{"compound": "bixbyite In2O3", "space_group": "Ia-3", "system": "Ru on In's site, charge +2, spin 3/2, on the In site with 6 O at a mean 2.18 Å, about S6 symmetry", "method": "DD-PBE0 on HSE06 geometries", "total spin population on the In atoms [electrons]": 0.06, "total spin population on the O atoms [electrons]": 0.76, "total spin population on the Ru atoms [electrons]": 2.18}